DFT results

We ran PBE0-D3(BJ)//ωB97X-D3(BJ) on the gas-phase dissociative ionization e⁻ + MoCp2(OH)2 → MoCp2(OH) + OH⁺ + 2 e⁻ (remark: not checked against measurements) and found that its thermodynamic threshold energy at 0 K is 15.83 eV.

We ran r²SCAN-D4//ωB97X-D3(BJ) on the reaction GeHF2(g) + e⁻ → GeHF⁺(g) + F(g) + 2e⁻ (remark: not checked against measurements) and found that its thermodynamic threshold energy at 0 K is 13.66 eV.